Calculated properties

formula; symmetry; case; theory; remark; net magnetic moment μ [μ_B/atom]
Mn-Ru-Zn compound MnRuZn4; #71; -; r²SCAN; not the ground state; 0.7
K2NiPbO4; P2/m; spins alternating (010) planes; r²SCAN; -; 0.0
Sc-Mn-Ga compound ScMn2Ga4; #139; -; r²SCAN+SOC; -; 0.8
FeCo2Zn; Fm-3m; -; GGA-PBEsol; -; 1.2
Ta2Mn3Al; P4/mmm; -3.6% biaxial strain in the (110) plane, other dimensions held; LDA+SOC; -; 0.2
yttrium cobalt germanide YCoGe; #194; lattice parameters set to UCoGe values; GGA-PBEsol; -; 0.0
neptunium palladium silicide NpPd2Si2; #139; (110) in-plane biaxial strain of +3.6%, no out-of-plane cell relaxation; GGA-PBEsol; not the ground state; 0.8
Cu2Cr3TaS8; R-3m; spins 120° order; HSE06; -; 0.0